Calculated properties

crystal	space group	case	theory	remark	result
amorphous In2O3	-	In atom (neighbours O at 2.10, 2.10, 2.31, 2.32 and 2.48 Å; H at 1.85 Å; nearest metal In at 3.25 Å; 1.85 Å from the defect) at an O vacancy holding one H (charge +1; as H on metal; the missing O was bonded to 4 In; nearest metals In at 2.3 Å, In at 2.4 Å, In at 2.5 Å, In at 2.5 Å and In at 3.0 Å)	LAK ΔSCF on r²SCAN geometries	not checked against measurements; a learned potential made the glass; without the cell's charged background, about 0.2 eV higher per unit of positive charge	ΔE_B(In 3d) with respect to the pristine-film In average 0.08 eV
amorphous Ga-Zn oxide (Ga:Zn = 1:5)	-	Zn atom (bonded to 4 O; 3.63 Å from the defect) at an O vacancy holding one H (charge +1; as H on metal; the missing O was bonded to 1 Ga and 2 Zn; nearest metals Ga at 1.8 Å, Zn at 1.9 Å, Zn at 2.4 Å, Zn at 3.3 Å and Zn at 3.6 Å)	HSE06 on r²SCAN geometries	such values missed their lab check; a learned potential made the glass	⁶⁷Zn C_Q -27.0 MHz
oxygen vacancy near the a-Y2O3/a-SiO2 interface	-	1.3 Å into the amorphous Y2O3 from interface 1, at a site bonded to 4 Y	HSE06	one site in one model	net spin polarization N↑ − N↓ in charge state 0 0.00 μ_B; shortest Y-Y distance across the vacancy in charge state 0 3.39 Å
bare 4H-SiC(11-20)	-	recoil ejection of C from the surface, kick along the outward normal to the C atom, which has 4 C-Si bonds to the surface and lies 1.56 Å below the highest atom, 1.07 nm² cell at 0 K	r2SCAN	not checked against measurements	ΔE for removal of neutral C to infinity (all atoms frozen) 11.81 eV
wurtzite GaN	P63mc	O on N's site next to interstitial H, net spin 1 μB at charge +1 and 0 μB at charge 0, in a metastable form at charge +1	DD-r²SCAN	one charge is never the lowest (negative U); the pair isn't bound at some charges; such values missed their lab check	Franck–Condon relaxation energy in charge state +1 after a vertical transition from charge state 0 0.95 eV; mean number of phonons emitted (Huang–Rhys factor) on relaxing in charge state +1 from the charge 0 geometry 23; 1D effective phonon energy ħΩ, charge +1, +1/0 CCD 38 meV; Franck–Condon relaxation energy in charge state 0 after a vertical transition from charge state +1 1.31 eV; mean number of phonons emitted (Huang–Rhys factor) on relaxing in charge state 0 from the charge +1 geometry 26; 1D effective phonon energy ħΩ, charge 0, +1/0 CCD 47 meV
orthorhombic MoN (molybdenum mononitride)	Pnma, #62	Sc_Mo center	optB86b-vdW on r²SCAN geometries	not checked against measurements; the perfect host can distort, which makes this less sure	dissolution energy of Sc with elemental bulk Sc and Mo as reference states -2.55 eV
zinc-blende aluminium antimonide	-	Cl_Sb center, neutral, Cl relaxed off the site, like an interstitial beside a vacancy, 1e20 defects/cm³	r²SCAN + T-matrix and Boltzmann transport	this method missed its lab check	average phonon-defect scattering rate at 0.5 THz 0.34 ns⁻¹; average phonon-defect scattering rate at 1 THz 6.8 ns⁻¹; average phonon-defect scattering rate at 1.5 THz 60 ns⁻¹; average phonon-defect scattering rate at 2 THz 69 ns⁻¹; average phonon-defect scattering rate at 3 THz 110 ns⁻¹
gaseous CoCp(PF3)⁺	-	quartet, cation of: (cyclopentadienyl)(trifluorophosphine)cobalt	B2GP-PLYP-D3(BJ)//ωB97X-D3(BJ)	the doublet is spin-contaminated, so the true gap may differ much; a ground state's spin is unsure	electronic energy of the S = 1/2 state relative to the S = 3/2 state 0.10 eV
a-HfO2 on a-InGa3Zn2O8	-	O atom (bonded to 1 H at 0.96 Å, 1 Ga at 1.85 Å and 1 In at 2.34 Å; bonded to the added H; 3.4 Å into the amorphous InGa3Zn2O8 from the interface) at C on O's site with added H (charge +7; 2.9 Å into the amorphous InGa3Zn2O8 from the interface) in a stack	HSE06 ΔSCF	atoms' shifts narrowly missed their lab check; one small model of the interface; includes a wider rearrangement of the stack; an unsure alignment; atoms move off their sites	O 1s core-level shift (CLS) referenced to the same atom in the defect-free cell 2.74 eV
NCO⁻ + Sb(NCO)2 fragmentation channel in DEA to gaseous Sb(NCO)3	-	-	B2GP-PLYP-D3(BJ)//ωB97X-D3(BJ)	not checked against measurements	thermochemical threshold E_th(0 K) -0.09 eV
amorphous SiO2 with 4.1 F per nm²	-	C atom (bonded to H, 2 C and Hf; one of 8 alike) of intact adsorbed Hf(MeCp)2Me(OMe), coverage 0.69 per nm²	PBEsol ΔSCF on r²SCAN+rVV10 geometries	not checked against measurements; one small patch, and a learned potential made the glass; the surface is metastable, as it has a lower form; partly dissociated, with a bond stretched by over 18%	core-level C 1s binding-energy shift (relative to C bonded to H, 2 C and Hf in gaseous Hf(MeCp)2Me(OMe), a mean over 8 such atoms) 0.54 eV
SiO2 on the {0001} faces of 4H-SiC	-	Si atom (bonded to 4 C at 1.84 to 1.97 Å; 2.6 Å from the defect's centre; 1.4 Å into the 4H-SiC from the interface at the C face (000-1) of 4H-SiC) at a C dangling bond (backed by three Si) with added NH2 (charge +1; spin moment 1 μB; 0.6 Å into the amorphous SiO2 from the interface at the C face (000-1) of 4H-SiC) in a stack	HSE06	one small model of the interface	ground-state IAO charge of Si 1.08 e
SrRuO3/t-PbTiO3 (P4mm)/SrRuO3 (001) junction with SrO-terminated electrodes at zero bias (short circuit)	-	17 cation planes thick, ending in TiO2, cubic perovskite SrRuO3 strained to fit the film, abrupt single-domain model, with Al in place of all the outermost cations at its top interface, polarized toward the top interface, reached by spontaneous reversal from the opposite polarity	TASK on r²SCAN+rVV10 geometries	not checked against measurements; sensitive to spin; carriers spilled into the film in r2SCAN+rVV10, so barriers and fields reflect a pinned band edge, not the interface; sensitive to spin in the reference capacitor; a band edge is near the Fermi level in r2SCAN+rVV10, so carriers may spill into the film in the reference capacitor	shift of the top interface's electron barrier from the stoichiometric interface's (with the stoichiometric capacitor polarized the opposite way) -0.40 eV
the gas-phase protolysis RhCl(PF3)2 + CH3CH(CH3)OH → Rh(CH3CH(CH3)O)(PF3)2 + HCl	-	-	collision-limit rate theory on ωB97M-V//ωB97X-D3(BJ)	this method missed its lab check on rates; no saddle was found, and the real rate may be far lower	log₁₀ of an upper limit to the reaction efficiency per collision at 100 °C in the high-pressure limit -12.7; log₁₀ of an upper limit to the reaction efficiency per collision at 200 °C in the high-pressure limit -10.5; log₁₀ of an upper limit to the reaction efficiency per collision at 300 °C in the high-pressure limit -9.1; log₁₀ of an upper limit to the reaction efficiency per collision at 400 °C in the high-pressure limit -8.1
gas-phase abstraction Ni(Me-amd)2 + CH3 → Ni(CH3NC(CH3)NCH2)(Me-amd) + CH4	-	Me-amd: N,N'-dimethylacetamidinate	r²SCAN-D4//ωB97X-D3(BJ)	the same calculation in ωB97M-V missed its lab check on transition metals' reaction enthalpies; spin-contaminated	reaction enthalpy ΔH_r (298 K) -87.7 kJ mol⁻¹
aqueous cleavage of the Si-O bond of SiF-O at a bridgehead of the cage Si(OSiH2O)3SiH (a cluster model of SiO2) by HF with H3O⁺	-	3 further explicit waters, etchant at 1 mol/L, its parts already together, associative path	LC-ωPBE-D3(BJ)/SMD//B3LYP-D4	this method missed its lab check; the change with temperature is unreliable	per-bond log10 TST rate (rate in s⁻¹) for 1 M preassociated etchant at T = 80 °C 0.8
normal spinel magnesium aluminium oxide	-	Si_O center	HSE06	the host's gap may be too narrow	(0/+) CTL above the VBM 4.47 eV; donor ionization energy (0/+) 2.72 eV; acceptor ionization energy (-/0) 5.36 eV; (-/0) CTL below the CBM 1.82 eV; (2-/-) CTL above the VBM 5.83 eV; (2-/-) CTL below the CBM 1.35 eV
excess K atom in non-crystalline Ta36Si14N50	-	relaxed from the largest voids, mean over sites	r2SCAN	this method missed its lab check; a learned potential made the glass; the glass settled further at some sites; an estimate, as the glass settled further at some sites; single hops understate the barrier to diffusion	E_sol at the saddle point of the easiest hop, referenced to bulk K 3.65 eV
monoclinic InGaZnO4 (indium gallium zinc oxide)	P2/m, #10	Sn_Ga-Vac_Zn complex, with its cations ordered, net spin 1 μB at charge +2 and 0 μB at charge +1	DD-r²SCAN	one charge is never the lowest (negative U); from an extrapolated curve; such barriers missed their lab check, and real ones can be far lower	classical thermal barrier for hole capture from the 1D configuration-coordinate model, starting charge state +1 0.01 eV
initially bare TiN(100), after 5.6 exchanges per nm² of N for O	-	one impact of a neutral 25 eV Ar atom, incident along the normal, aimed at a point 0.1 Å from the highest Ti atom, on a line that passes 0.10 Å from Ti 0.2 Å below the top and 1.94 Å from N at the top, slab at 0 K, depths below the host's highest atom, negative above it	r²SCAN molecular dynamics	one trajectory, not a mean	increase in potential energy at t = 1.2 fs -0.03 eV; increase in potential energy at t = 7.1 fs -0.05 eV; increase in potential energy at t = 13 fs -0.02 eV; increase in potential energy at t = 18.9 fs 0.66 eV; increase in potential energy at t = 24.9 fs 7.40 eV; increase in potential energy at t = 28.7 fs 15.48 eV
Si–Si bond rupture in aqueous medium with OH⁻ as the etching species (silicon represented by the cluster SiH(SiH3)2–SiH3)	-	1 further explicit water, etchant at 1 mol/L, associative path	B3LYP-D4/C-PCM	this method missed its lab check; with so few waters the barrier may be far off	rise in G at 25 °C evaluated between the same two points as the ωB97M-V barrier 45.1 kJ mol⁻¹
Ge(100)-(2×1), with one H on each dimer atom	-	reaction Ge-H* + SiH2Cl2 → Ge-Cl* + SiH3Cl (ligand's swap with surface hydrogen), 1.28 nm² cell	r²SCAN+rVV10	not checked against measurements	adsorption energy prior to reaction, negative for binding -0.29 eV; reaction energy from separated reactants to separated products 0.17 eV; energy of the adsorbed products relative to the separated reactants, before desorption -0.10 eV; desorption energy of the gas-phase product 0.27 eV
clean (10-10)-oriented AlN surface	-	C atom (in C2H5; bonded to 3 H and C) of the adsorbed product of the step ZnEt2 → ZnEt* + Et*, coverage 1.08 per nm²	r²SCAN on r²SCAN+rVV10 geometries	the product may have lower forms	C Bader charge (ground state) -0.08 e; final-state partial charge on C from Bader analysis, including the charge of the core hole -1.11 e; screening electrons gained by the adsorbate with the core hole (Bader count, which overstates charge transfer) 0.17
MgZnSe2	P-4m2	Hf on Zn's site, an ordered alloy	HSE06	-	nearest-neighbour Hf–Se distance, charge state +2 2.51 Å; hafnium displacement from the lattice site in the +2 charge state 0.01 Å; nearest-neighbour Hf–Se distance, charge state +1 2.59 Å; hafnium displacement from the lattice site in the +1 charge state 0.01 Å; nearest-neighbour Hf–Se distance, charge state 0 2.53 Å; hafnium displacement from the lattice site in the 0 charge state 0.42 Å
short-circuited Ni(001)/Hf0.5Zr0.5O2(001)/Ni(001) capacitor with the film in the ferroelectric Pca2_1 phase	-	10 cation planes thick, ordered alloy, fcc Ni strained to fit the film, abrupt single-domain model, polarization counted from cubic fluorite, at the interface that the polarization points toward	r²SCAN+rVV10	not checked against measurements	surface density of contacts between the film's O and the electrode's Ni 9.5 per nm²; closest O(film)···Ni(electrode) contact 1.97 Å; mean separation of film O and electrode Ni atoms in contact across the interface 2.02 Å; surface density of contacts between the film's Hf and the electrode's Ni 13.3 per nm²; closest Hf(film)···Ni(electrode) contact 2.55 Å; mean separation of film Hf and electrode Ni atoms in contact across the interface 2.86 Å
the aqueous cleavage of the Si-O bond of Si(OH)3-OPO(OH)2 (a cluster model of phosphosilicate glass) by H2F3⁻	-	3 further explicit waters, etchant at 1 mol/L, associative path	LC-ωPBE-D3(BJ)/SMD//B3LYP-D4	this method missed its lab check; the change with temperature is unreliable	lg(k/s⁻¹) per bond from Eyring theory at 80 °C and c(etchant) = 1 mol/L 6.6
Ta2Si	I4/mcm	free-standing 1.16 nm thick (110) film, 11 atomic layers, both faces Ta-terminated and cut 0.75 Å above the next Si layer, 300 K, current along [1-1-1]	PBEsol on rescaled r²SCAN geometries	not checked against measurements	ballistic electrical conductance per unit transverse length 9.52 G₀/nm; ballistic conductance per unit area 0.637 ×10¹⁵ S/m²; specific ballistic conductance (G/A) divided by its bulk value 1.44; conductivity relative to bulk at the same constant relaxation time 1.25
gas-phase reaction cyclo[CH2CH2CHCHCHCHCHCH] → cyclo[CCHCH2CHCHCHCHCH] + H2	-	-	CCSD(T)//PBE0-D3(BJ)	not checked against measurements; a species has a lower, rearranged form	heat of reaction, ΔH, at 298 K 117.9 kJ mol⁻¹
Si(111) with a single hydrogen atom chemisorbed on each first-layer silicon atom	-	etch step (*Si)SiI3 + HI(g) → *SiH + SiI4(g) (HI breaking the last Si-Si back bond), 1.15 nm² cell	r²SCAN+rVV10	-	ZPE correction to the reactant adsorption energy 0.02 eV; ΔE_ZPE (separated reactants → separated products) 0.07 eV
Zr-doped GaAs (F-43m, 6.25% of Ga sites substituted, 1.4×10²¹ cm⁻³)	-	periodic array of neutral dopants, at the undoped r2SCAN lattice, no spin-orbit coupling	TASK on r²SCAN geometries	not checked against measurements	energy separation of the L valley from the lowest conduction band minimum in the undoped crystal 0.340 eV; shift of the L-point conduction band valley relative to E_C after doping -0.100 eV
substitutional Co on Al sites at the RuAl(110)/TiN(111) interface (N-terminated TiN)	-	substituting on the most compressed Al site, one solute atom per 1.64 nm², matched at 13:21 surface cells, rotated by 11.3°, TiN strained by 1.7% and -1.2%	r2SCAN	not checked against measurements; an idealized interface, with no sites tried inside the TiN	energy change on moving the solute from a substitutional site in bulk RuAl to the segregation site 0.14 eV
fourth intermediate in the aqueous cleavage of the Si-N bond of SiF3-N(SiH3)2 (a cluster model of silicon nitride) by acetic acid	-	3 further explicit waters, etchant at 1 mol/L, associative path; at this point: adduct	ωB97M-V/SMD//B3LYP-D4	-	Si–N(leaving group) Wiberg bond index 0.45; central Si atomic charge (IAO) 1.92 e; IAO charge on the leaving N -1.08 e